## Mg₂CdZnSe₄ (P4̄m2), under biaxial strain of -1% in the (110) plane
DFT-LDA results
theoretical minimum direct band gap: 1.362 eV

## Li₂MgZnAs₂ (P4̄m2)
DFT (PBEsol) results
theoretical minimum direct band gap: 1.014 eV